Q: What does r²SCAN + T-matrix and Boltzmann transport give for the point defect $\mathrm{As_{i}}$ in cubic gallium phosphide (charge -1, no free-carrier scattering, 1e20 defects/cm³, 300 K, relaxation-time approximation) (remark: this method missed its lab check on dopants that give free carriers; the defect's scattering is probably a little low)?
A: The phonon frequency at 50% thermal conductivity accumulation is 1.2 THz and the phonon mean free path at 50% cumulative thermal conductivity is 230 nm.

Q: What does rev-vdW-DF2 give for cyclo[C(CH2CH3)CH(O)CHCHCH] adsorbed on Rh(100)?
A: The d$_{min}$(C–Rh), adsorbate C to surface Rh is 2.11 Å, the d$_{min}$(O–Rh), adsorbate O to surface Rh is 2.09 Å, the longest carbon-carbon bond length in the adsorbate is 1.54 Å and the intra-adsorbate C–O bond length is 1.44 Å.

Q: What does HISS give for interstitial O near the interface of HfO2 on GaN(0001) (5.4 Å into the GaN from interface 2, the N face, (000-1), of GaN against HfO2, bonded to 4 Ga at charge +2, bonded to 2 Ga + 1 N at charge 0) (remark: one site in one model; a metastable level in HSE06; includes a wider rearrangement of the stack; the defect moves or rebonds away from this site; the same calculation in HSE06 missed its lab check)?
A: The thermodynamic charge transition level ε(+2/+1) referenced to the GaN valence band maximum is 1.89 eV and the thermodynamic charge transition level ε(+1/0) referenced to the GaN valence band maximum is 1.78 eV.

Q: What does ωB97X-D3(BJ) give for the gas-phase protolysis Hf(N(CH3)2)4 + N2H4 → Hf(N(CH3)2)3(NH2NH) + HN(CH3)2?
A: The activation entropy ΔS‡ at 298 K and 1 bar for the singlet pathway from isolated reactants is -202.2 J/(mol K) and the change in zero-point energy on going from the free reactants to the singlet transition state is -0.2 kJ mol⁻¹.

Task: estimate the PBEsol ΔSCF on r²SCAN geometries result for the $\mathrm{Hf_{Zr}}$–$\mathrm{Sc_{Zr}}$ complex in monoclinic zirconia (space group P2$_1$/c, #14) (charge -1, atom: Hf with 7 O at 2.06 to 2.26 Å, part of the defect) (remark: such values missed their lab check, which had only other elements; the frozen core may make Hf's shifts 10 to 20% too large).
Answer: ΔE$_B$(Hf 4f) relative to Hf_Zr (q = 0) -0.18 eV

Task: estimate the optB88-vdW//rev-vdW-DF2 result for the reaction Al(CH3CH(CH2)CH3)3* → Al(CH3CH(CH2)CH3)2* + CH3CH(CH2)CH3* on Al-terminated θ-CuAl2(001) precovered with 1.6 Me-amd per nm² (1.83 nm² cell, Me-amd: N,N'-dimethylacetamidinate) (remark: the same calculation in rev-vdW-DF2 missed its lab check on clean surfaces' barriers).
Answer: E$_a$ from the adsorbed reactant 0.32 eV and apparent activation energy relative to the gas-phase reactant -1.51 eV

Q: What does r²SCAN ΔSCF on r²SCAN+rVV10 geometries give for an F atom (in ClF2; bonded to Cl; F-Cl 1.64 Å) of reacted ClF3 (split into ClF2 (on O) and F (on Ti)) on pristine anatase TiO$_2$(101) (coverage 0.86 per nm²) (remark: not checked against measurements; other products may be lower)?
A: The ΔBE_i(F 1s) vs. gas-phase ClF$_3$ (F bonded to Cl), mean over 3 such atoms is 1.03 eV.

Q: What does PBEsol (partly with r²SCAN force constants) + T-matrix and Boltzmann transport give for the point defect $\mathrm{Au_{Ga}}$ in β-gallium oxide (octahedral Ga site, neutral, averaged over directions) (remark: the same calculation in r2SCAN missed its lab check)?
A: The critical defect density n$_c$ for a 10% loss of lattice thermal conductivity (LTC) at 300 K is 3.8e+19 cm^-3 and the critical defect density n$_c$ for a 50% loss of lattice thermal conductivity (LTC) at 300 K is 6.1e+20 cm^-3.

Task: estimate the RPBE//r²SCAN+rVV10 result for the reaction Sn-O-H* + ZrCl4 → Sn-O-ZrCl3* + HCl (next cycle's ligand exchange; following O-H* + SnCl4 → O-SnCl3* + HCl and then O-SnCl3* + H2O → O-SnCl2(OH)* + HCl and then O-SnCl2(OH)* + H2O → O-SnCl(OH)2* + HCl and then O-SnCl(OH)2* + H2O → O-Sn(OH)3* + HCl; the grafted Sn is bonded to one O and one OH of the surface) on α-cristobalite SiO$_2$(101) with a single-silanol surface concentration of 4.9 × 10¹⁴ cm⁻² (1.63 nm² cell) (remark: not checked against measurements; the starting surface has a lower form).
Answer: energy of reaction ΔE$_r$ (reactants and products both separated) 0.36 eV, reaction energy from separated reactants to separated products at the most favorable site found 0.16 eV, ΔE$_{rxn}$ from separated reactants to products still adsorbed on the surface 0.50 eV and energy cost of releasing the product molecule from the surface into the gas phase -0.14 eV

Q: What does ωB97M-V/SMD//B3LYP-D4 give for the wet-etch step in which H$_3$PO$_4$ and H$_3$O⁺ in water jointly break the Si-O bond of the SiO$_2$ cluster model Si(OSiH$_3$)F$_2$-OSiH$_3$ (3 further explicit waters, etchant at 1 mol/L, its parts already together, associative path) (remark: this method missed its lab check)?
A: The gas-phase electronic contribution to the activation free energy at 25 °C is -13.1 kJ mol⁻¹, the continuum solvation component of the Gibbs free energy barrier at 25 °C is 4.4 kJ mol⁻¹, the zero-point correction to the Gibbs free energy barrier at 25 °C is 14.7 kJ mol⁻¹ and the finite-temperature enthalpy correction to the Gibbs free energy barrier (without ZPVE) at 25 °C is -3.3 kJ mol⁻¹.

Task: estimate the r2SCAN meta-GGA result for an O atom (bonded to 1 In, 1 Ga and 1 Zn; 3.83 Å from the defect) at an O vacancy with one H 3.4 Å away (charge -1; as H on metal; the missing O was bonded to 2 In, 1 Ga and 1 Zn; the metals nearest to the vacant site are In at 1.5 Å, In at 1.8 Å, In at 2.6 Å, In at 2.8 Å and Ga at 3.4 Å) in amorphous In-Ga-Zn-O (In:Ga:Zn = 2:3:1) (remark: such values missed their lab check; a learned potential made the glass; metals trap two of the electrons, and in HSE06 such forms are almost never as stable as charge +1).
Answer: C_Q(¹⁷O) -4.75 MHz and η$_Q$ 0.89

Q: What does transition-state theory on rev-vdW-DF2 with r²SCAN+rVV10's prefactor give for an isolated Cr adatom on H-covered Ru(0001) (1 ML H, fcc sites) (remark: the same calculation in r2SCAN+rVV10 missed its lab check on barriers)?
A: The jump rate per path along the easiest diffusion direction at 25 °C is 1.2e+08 s⁻¹, the jump rate per path along the easiest diffusion direction at 100 °C is 9.3e+08 s⁻¹, the jump rate per path along the easiest diffusion direction at 250 °C is 9.4e+09 s⁻¹ and the jump rate per path along the easiest diffusion direction at 400 °C is 3.4e+10 s⁻¹.

Q: What does HSE06-D3(BJ)//r²SCAN+rVV10 give for the etch reaction YF3(s) + 2 HCOOH(g) → YF(HCOO)2(g) + 2 HF(g) of bulk YF3 (space group Pnma) (remark: only r2SCAN+rVV10 has a lab check's verdict)?
A: The overall energy of reaction per atom etched is 3.89 eV.

Q: What does r²SCAN on r²SCAN+rVV10 geometries give for a surface O atom (bonded to H and 2 Hf; donating an H bond to O; 0.2 Å below the adsorbate-free surface's top heavy atom) beside the adsorbed product of the step O-HfCl3* + H2O → O-HfCl2(OH)* + HCl (earlier: HfCl4 binds at O-H and loses Cl as HCl) on hydroxylated monoclinic HfO$_2$(001) surface (7.6 bridging OH/nm²) (coverage 0.95 per nm²) (remark: the product may have lower forms)?
A: The net Bader charge of the oxygen atom in the ground state is -1.33 e and the Bader charge on core-ionised O, counting the hole's positive charge is -0.82 e.

Task: estimate the r²SCAN with half a core hole result for an O atom (neighbours Ga at 1.84 Å (which has 4 O), Zn at 1.94 Å (4 O), Zn at 1.97 Å (4 O), In at 2.52 Å (6 O)) in non-crystalline InGaZnO$_4$ formed by cooling at 270 kelvin per picosecond (defect-free, quenched sample 5, 1 eV broadening, energy scale calibrated to ZnO's measured peak) (remark: such values missed their lab check; a learned potential made the glass).
Answer: leading-edge position of the O K-edge XAS at σ$_{abs}$ = 0.25 Mb 532.67 eV, centroid energy of the O K-edge absorption spectrum between 528 and 548 eV 538.68 eV, O K-edge XAS peak position (1st of 3 peaks) 535.3 eV, O K-edge NEXAFS peak energy (2nd peak out of 3) 538.2 eV and E$_{peak}$ (O K-edge absorption, peak 3 of 3) 544.8 eV

Task: estimate the r²SCAN+rVV10 result for one NH3 molecule in a-GeS$_2$ (at one cell's bottleneck, centred 2.67 Å from the nearest atom of the undisturbed glass, closest contact H to S 2.60 Å, at the transition state) (remark: a learned potential made the glass; one of the path's saddles is unconfirmed, so the barrier may be too low; a lower path may be missing).
Answer: guest harm. vib. freq. (7th highest, glass fixed) 260 1/cm, guest harm. vib. freq. (8th highest, glass fixed) 230 1/cm, guest harm. vib. freq. (9th highest, glass fixed) 190 1/cm, guest harm. vib. freq. (10th highest, glass fixed) 160 1/cm and guest harm. vib. freq. (11th highest, glass fixed) 100 1/cm

Q: What does r²SCAN+rVV10 give for the reaction Si-O + H2 → Si-H + H-O of one molecule with one Si-O bond in amorphous La2Si2O7 (at one 1.63 Å bond picked as typical, with the attacked Si bonded to 4 O, and the leaving O to 1 Si and 2 La at angles of 103° and 134° to the bond) (remark: this method missed its lab check on reaction energies; a learned potential made the glass; other bonds change too; the search is unsure in glasses with a metal)?
A: The overall reaction energy from the free gas molecule and guest-free glass to the product (negative if downhill) is 2.13 eV.

Q: What does rev-vdW-DF2 give for adsorbed MoO(OH)Cl$_2$ on the Mo–Si-terminated t-MoSi$_2$(110) surface (t = tetragonal)?
A: The d$_{min}$(Mo–Si), adsorbate Mo to surface Si is 2.48 Å, the shortest Mo-Mo bond length at the adsorbate/surface interface is 2.88 Å, the d$_{min}$(Cl–Mo), adsorbate Cl to surface Mo is 2.95 Å, the d$_{min}$(O–Mo), adsorbate O to surface Mo is 2.07 Å, the longest Mo-Cl bond length in the adsorbate is 2.48 Å and the longest Mo-O bond length in the adsorbate is 2.10 Å.

Q: What does r2SCAN meta-GGA give for the (10-11) surface of MoP (space group P-6m2) (WC-type structure, 16.8 Å slab, relaxed in the 1×1 cell, cut between atomic planes 1.75 Å apart, with Mo outermost on one side and P on the other, on the side cut with P outermost, for the P atom 2.16 Å below the outermost atom) (remark: r2SCAN probably overstates the clean faces' magnetism)?
A: The outward relaxation relative to the bulk-terminated position is 0.01 Å, the lateral atomic relaxation from the bulk-truncated position is 0.00 Å, the Bader charge is -0.80 e, the closest P-Mo contact is 2.39 Å and the atomic moment μ$_{at}$ is 0.02 μB.

Task: estimate the HSE06 hybrid DFT result for Mg on Si's site next to interstitial O in beta-Si3N4 (space group P63/m) (charge -1, spin 1/2, about Cs symmetry).
Answer: N↑ − N↓ summed over all Mg atoms 0.01 electrons, N↑ − N↓ summed over all N atoms 0.37 electrons, N↑ − N↓ summed over all O atoms 0.59 electrons and N↑ − N↓ summed over all Si atoms 0.02 electrons

Task: estimate the r²SCAN+rVV10 on rev-vdW-DF2 geometries result for an ordered monolayer of the phosphonic acid C6H7O3P (R-PO(OH)2 → RPO3H* + ½ H2, R = phenyl) on theta-TaN(0001) terminated by Ta (4.48 molecules per nm², 2 per cell) (remark: not checked against measurements; the uncoated surface has a lower, rebuilt form; a packing with broken molecules is lower, so the layer may not last).
Answer: ΔE$_{rxn}$ per molecule (vs uncoated surface + gas, negative if favourable) -3.72 eV

Q: What does r2SCAN meta-GGA give for Er on the In site in wurtzite InN?
A: The erbium Bader net charge at a total defect charge of 0 is 1.94 e.

Q: What does r²SCAN+rVV10 give for a monolayer of SnS-type SnSiTe$_2$ whose upper sublayer holds Si and Te and whose lower sublayer holds Sn and Te (uniform polarization reversal at fixed lattice, s is the path length over all atoms) (remark: not checked against measurements)?
A: The relative energy at path length s = 0.88 Å (initial state taken as zero) is 99.7 meV per 4-atom cell, the relative energy at path length s = 1.04 Å (initial state taken as zero) is 24.6 meV per 4-atom cell and the relative energy at path length s = 1.16 Å (initial state taken as zero) is 0.0 meV per 4-atom cell.

Q: What does HSE06 on r²SCAN geometries give for an O atom (bonded to 5 Zn at 1.95 to 2.21 Å) in amorphous Ga-Zn oxide (Ga:Zn = 1:5) (defect-free, quenched sample 3) (remark: such values missed their lab check; a learned potential made the glass)?
A: The C_Q(¹⁷O) is 3.30 MHz.